## Si (silicon), B_Si-Siᵢ complex, minimum-energy configuration at every charge state
r2SCAN meta-GGA results
relaxation volume for q = -1, EF at the VBM: 0.7 Å3
ΔV_rel (q = -1, EF = EC): 3.5 Å3
minimum dE_f/dε over defect orientations for biaxial tensile strain in the (001) plane, q = -1, EF at the VBM: -41 meV/%
max. slope of formation energy vs. (001) biaxial tensile strain across orientational variants of the defect, q = -1, EF = VBM: 12 meV/%
dE_f/dε for uniaxial stress ∥ [110] (ε > 0 in tension, q = -1, EF = E_VBM, min. over orientations): -111 meV/%
maximum strain derivative of the defect formation energy over orientations, uniaxial tension along [110], charge state -1, Fermi level at the VBM: 73 meV/%

## TiAl₃ (titanium trialuminide) (I4/mmm, no. 139), Clᵢ center, p(HCl) = p(H₂) = 1 bar, assuming no compound formation
r2SCAN meta-GGA results
remark: not checked against measurements
base-10 logarithm of the solid solubility of chlorine at 100 °C in atoms per matrix atom: -68.4
base-10 logarithm of the solid solubility of chlorine at 400 °C in atoms per matrix atom: -40.3
base-10 logarithm of the solid solubility of chlorine at 800 °C in atoms per matrix atom: -27.1

## VSi₂ (vanadium disilicide) (P6₂22, no. 180), (10-13) facet, outer planes as cut: Si2/Si/V2/Si at depths of 0.0/0.3/0.6/1.0 Å
optB88-vdW//rev-vdW-DF2 results
remark: not checked against measurements
surface energy (at mid-range chemical potentials): 2.24 J/m^2

## P42/nmc ZrO₂ containing 1.56% uncompensated V_O per O site, fully relaxed Zr₃₂O₆₃ supercell
r2SCAN+rVV10 results
unit-cell volume per cation site: 33.52 Å3

## InGaZnO₄ (amorphous, low density, 5.53 g/cm³), O atom (bonded to 2 In and 2 Ga; 2.74 Å from the defect) at interstitial H (charge +1; as a hydroxyl; nearest metals In at 2.6 Å, In at 2.6 Å, Zn at 2.8 Å, Ga at 3.0 Å and Ga at 3.0 Å)
HSE06 on r2SCAN geometries results
remark: such values missed their lab check; a learned potential made the glass; the sign means little, as η is near 1
C_Q (e²qQ/h) of ¹⁷O: -2.53 MHz

## monoclinic hafnia (P2₁/c, no. 14), Tiᵢ migration, path: the lowest for long-range travel along one line, charge +2
DFT (PBEsol) results
remark: a change of spin could lower the barrier; not checked against measurements
barrier height for migration: 2.74 eV
ΔVm (> 0 if the migration barrier rises under compression): 11.1 Å3
dE_m/dε for in-plane biaxial strain, (001) plane (ε > 0 in tension): -98 meV/%
change in migration barrier per unit tensile strain, uniaxial stress along [100]: -93 meV/%

## Cu (Fm-3m), Mo-S pair (Mo on Cu's site and S on Cu's site), 108-site supercell
r2SCAN meta-GGA results
remark: not checked against measurements; the interaction reaches far, so further shells and periodic images may matter; only an order of magnitude, with no vibrational entropy
log10 of the equilibrium association constant K = [XY]/([X][Y]) in dilute solution at 100 °C (pair and free-solute concentrations per host atom): 5.3
log10 of the equilibrium association constant K = [XY]/([X][Y]) in dilute solution at 400 °C (pair and free-solute concentrations per host atom): 3.4

## outward diffusion of O at the Ru(0001) surface, the most weakly bound atom of an adsorbed layer of 5.2 O atoms/nm² (3 per cell), with the others left on the surface, from its most stable site 2.15 to 4.3 Å deep to that up to 2.15 Å deep
r2SCAN+rVV10 on rescaled rev-vdW-DF2 geometries results
remark: not checked against measurements
ZPE-uncorrected overall barrier: 1.56 eV

## the gas-phase reaction CoCp(C2H4)(CO) → CoCp(CO) + C2H4
ωB97M(2)//PBE0-D3(BJ) results
remark: this method missed its lab check; far from the other functionals
bond dissociation enthalpy at 298 K: 255.0 kJ mol⁻¹

## a-SiO₂ substrate with 4.1 Si-CH₃ sites per square nanometre, reaction RuO4 → RuO4* (with its Ru=O added across a bond of the surface's Si, which opens), 1.45 nm² surface unit cell
rev-vdW-DF2//r2SCAN+rVV10 results
remark: r2SCAN+rVV10 missed its lab check on barriers; a lower, reacted state exists; may include the release of crowding strain; one patch of a glass that a learned potential made; the slab may have a lower form
activation energy from the adsorbed state: 1.80 eV

## gaseous SnH3(OH), name: trihydrido(hydroxo)tin
PBE0-D3(BJ)//ωB97X-D3(BJ) results
remark: not checked against measurements; the ion is at best metastable
electron affinity (adiabatic): 0.00 eV
VDE of the anion: 1.35 eV

## NiAs-type scandium monotelluride, DFT-r2SCAN optimised crystal structure
r2SCAN with spin–orbit coupling results
remark: without dispersion, so weakly bound layers or chains may lie too far apart
(ρ₀λ)_a, constant mean free path: 27.9 ×10⁻¹⁶ Ω m²
resistivity–mean free path product for transport along c, constant-λ approximation: 12.7 ×10⁻¹⁶ Ω m²
resistivity × mean free path (constant MFP, based on direction-averaged conductivity): 19.9 ×10⁻¹⁶ Ω m²

## gas-phase reaction AlCl3 + H2S → AlCl2(SH) + HCl
CCSD(T)//PBE0-D3(BJ) results
remark: not checked against measurements
reaction enthalpy ΔHr at T = 298 K: 41.3 kJ mol⁻¹

## 2H-tungsten disulphide, Ga_W center
r2SCAN+rVV10 results
remark: this charge state isn't settled
Bader charge on Ga for defect charge state q = -1: 1.33 e

## elementary step MoO(OH)* + * → MoO₂* + H* on Mo(111)
RPBE//rev-vdW-DF2 results
remark: this method puts whole depositions too far uphill
reaction energy for separately adsorbed reactants and products: -0.58 eV

## bare RuAl(110) surface, C atom (in C14H17Ru; bonded to H, 2 C and Ru, and to Ru of the surface) of reacted Ru(EtCp)2 (split into C14H17Ru (on Al and Ru) and H (on Ru)), coverage 1.00 × 10¹⁴ cm⁻²
RPBE ΔSCF on r2SCAN+rVV10 geometries results
remark: not checked against measurements; other products may be lower
shift in carbon 1s binding energy from that of carbon bonded to H, 2 C and Ru in gaseous bis(ethylcyclopentadienyl)ruthenium, 1.43, 1.43 and 2.18 Å from its non-hydrogen neighbors, once the adsorbate-free surface's work function is added: -0.68 eV

## single Cu atom on freestanding 1H-phase WS₂ monolayer with two S vacancies on opposite faces at nearest sites
r2SCAN+rVV10 results
remark: not checked against measurements
penetration barrier through the sheet from the landing site: 3.43 eV

## RhTaP (Pnma, no. 62), geometry optimized at the r²SCAN level, axis convention b < a < c
r2SCAN with spin–orbit coupling + Boltzmann transport with a constant mean free path results
remark: the same calculation in r2SCAN missed its lab check
ordinary low-field Hall coefficient RH for B ∥ a at 295 K (negative for electrons): 0.312 ×10⁻¹⁰ m³/C
ordinary low-field Hall coefficient RH for B ∥ b at 295 K (negative for electrons): -6.24 ×10⁻¹⁰ m³/C
low-field ordinary Hall coefficient RH at 295 K for B ∥ c: -3.99 ×10⁻¹⁰ m³/C
direction-averaged ordinary low-field Hall coefficient RH at 295 K (negative for electrons): -3.31 ×10⁻¹⁰ m³/C

## a-InGaZnO (In:Ga:Zn = 1:2:1), Ga atom (with a share of the trapped electrons; neighbours O at 1.83, 1.86 and 1.89 Å; nearest metal In at 2.70 Å; 4.4 Å from the defect) at interstitial H (charge -1; as a hydroxyl; nearest metals In at 2.6 Å, Ga at 2.6 Å, In at 2.6 Å, Ga at 2.9 Å and Ga at 3.3 Å)
r2SCAN meta-GGA results
remark: not checked against measurements; a learned potential made the glass; metals trap two of the electrons, and in HSE06 such forms are almost never as stable as charge +1; includes a lasting rearrangement of the glass; without the cell's charged background, about 0.2 eV higher per unit of positive charge; with the core hole its sign may differ
Ga 1s XPS binding energy shift (initial-state approximation) referenced to the mean of all Ga sites in the defect-free film: 0.34 eV
Ga 1s BE shift (initial state only, same atom, defective minus pristine): 0.39 eV

## the gas-phase reaction TiI(NMe2)3 → TiI(NMe2)2 + NMe2
CCSD(T)//PBE0-D3(BJ) results
remark: not checked against measurements
bond dissociation enthalpy at 298 K: 360.4 kJ mol⁻¹

## gaseous W(PH3), name: (phosphine)tungsten
ωB97M-V//ωB97X-D3(BJ) results
remark: a ground state's spin is unsure; the neutral has a lower form
quintet → septet electronic energy change ΔEel: 0.17 eV

## HN(CH₃)₂* dissociation to N(CH₃)₂* + H* on Si-terminated PtSi(011) (cell axes ordered b < a < c)
harmonic transition-state theory on rev-vdW-DF2 results
remark: this method missed its lab check on barriers
decadic logarithm of the forward rate coefficient in s⁻¹ at 200 °C: 5.3
decadic logarithm of the forward rate coefficient in s⁻¹ at 300 °C: 6.7
decadic logarithm of the forward rate coefficient in s⁻¹ at 400 °C: 7.7
log10 of the site-normalized backward rate constant in s⁻¹ at unit coverages, 300 °C: 1.2
base-10 logarithm of the reactive sticking coefficient at 300 °C: 0.0

## Ru₂LuSi₂ (I4/mmm, no. 139), DFT-r2SCAN optimised crystal structure
r2SCAN with spin–orbit coupling + Boltzmann transport with a constant mean free path results
remark: the same calculation in r2SCAN missed its lab check
single-band carrier concentration at 295 K from the absolute value of the mean RH: 3.99 ×10²² cm⁻³
Hall mobility per nanometre of carrier mean free path (T = 295 K): 1.19 cm²/(V s)

## elementary step C₂H₂* → CHC* + H* on the Si-terminated (210) surface of TiSi (cell with b < c < a)
harmonic transition-state theory on r2SCAN+rVV10//rev-vdW-DF2 results
remark: the same calculation in rev-vdW-DF2 missed its lab check on barriers
decadic logarithm of the forward rate coefficient in s⁻¹ at 200 °C: -0.7
decadic logarithm of the forward rate coefficient in s⁻¹ at 300 °C: 1.8
decadic logarithm of the forward rate coefficient in s⁻¹ at 400 °C: 3.6
log10 of the site-normalized backward rate constant in s⁻¹ at unit coverages, 300 °C: 6.4
base-10 logarithm of the reactive sticking coefficient at 300 °C: 0.0

## amorphous Si3N4 with 4.3 NH2 and 4.3 NH per nm², inhibitor layer of HCOOH (bound by HCOOH + NH2* → CHO2* + NH3), 1.16 nm² cell
ωB97M-V//r2SCAN+rVV10 results
remark: r2SCAN+rVV10 missed its lab check on layers' densities and losses; one patch of a glass that a learned potential made; the slab has a lower form
mean reaction energy of the molecules added between 0 and 0.9 per nm²: -0.74 eV
mean reaction energy of the molecules added between 0.9 and 1.7 per nm²: -0.51 eV
mean reaction energy of the molecules added between 1.7 and 2.6 per nm²: -0.46 eV
mean reaction energy of the molecules added between 2.6 and 3.4 per nm²: -0.38 eV
mean reaction energy of the molecules added between 3.4 and 4.3 per nm²: -0.42 eV

## the gas-phase reaction TiH(NEtMe)3 → Ti(NEtMe)2 + HNEtMe
PBE0-D3(BJ) results
remark: not checked against measurements; the saddle lies below the separated products; the products need a change of spin
Δ‡H at 298 K (one step): 195.0 kJ mol⁻¹
entropy of activation at 298 K and 1 bar (one step): 8 J/(mol K)

## amorphous In-Ga-Zn oxide (In:Ga:Zn = 2:1:1), In atom (bonded to 6 O; 3.50 Å from the defect) at interstitial H (charge +1; as a hydroxyl; nearest metals Zn at 2.3 Å, In at 2.6 Å, In at 2.7 Å, In at 2.9 Å and In at 2.9 Å)
r2SCAN meta-GGA results
remark: such values missed their lab check, which had only other elements; a learned potential made the glass
quadrupole coupling constant C_Q of ¹¹⁵In: 271 MHz
quadrupolar asymmetry: 0.65

## bare NiAl(110) surface, C atom (bonded to 3 H and C; one of 3 alike) of intact adsorbed tBuNH2, coverage 1.08 × 10¹⁴ cm⁻²
r2SCAN ΔSCF on r2SCAN+rVV10 geometries results
remark: not checked against measurements; the hole is probably overscreened in this small cell
core-level C 1s binding-energy shift (relative to C bonded to 3 H and C in gaseous tBuNH2, after adding the adsorbate-free surface's work function): -0.39 eV
final-state (screening) part of the C 1s shift (relative to C bonded to 3 H and C in gaseous tBuNH2, after adding the adsorbate-free surface's work function): -1.80 eV

## gaseous B(SH)3
PBE0-D3(BJ) results
d(B-S), centre to ligand: 1.801 Å
IAO charge on the central B: -0.16 e
atoms-in-molecules (AIM) charge of the central B atom: 1.74 e

## polar orthorhombic (Pca21) HfO2 with Si on 6.25% of the cation sites, (001) film at -2% biaxial strain, one quasi-random Hf30Si2O64 cell, uniform polarization reversal with the polar and spacer layers swapping roles
HSE06 on r2SCAN+rVV10 geometries results
calculated band gap (at the transition state): 6.26 eV

## splitting of Si(OH)F₂-OH at its Si-O bond by H₃PO₄ with water as the solvent, plus 3 explicit H2O, etchant conc. 1 M, proceeding associatively
ωB97M-V/SMD//B3LYP-D4 results
remark: this method missed its lab check
Gibbs energy of activation at 25 °C taken as the largest increase from the reactants or any preceding minimum: 34.5 kJ mol⁻¹
per-bond log10 TST rate (rate in s⁻¹) for 1 M etchant at T = 25 °C: 6.7
log10 of the bimolecular Eyring rate constant per bond (L mol⁻¹ s⁻¹, 25 °C, dilute limit): 6.7

## Re at the coincidence interface of Mo(110) with N-terminated WC-type TaN(0001), one solute atom per 1.05 nm², matched at 15:14 surface cells, rotated by 0.4°, TaN strained by 1.4% and -0.7%
RPBE results
remark: the same calculation in r2SCAN missed its lab check; an idealized interface, with no sites tried inside the TaN; the fracture surfaces are metastable
ΔW_sep per solute atom (Rice-Wang), solute on the TaN fracture surface, negative for embrittlement: 1.00 eV